First-principles data

CuAu-ordered Ga0.5Al0.5N in P-4m2, -3% strain applied along the [001] axis by DFT (PBEsol) => mean ε_trans 1.098 %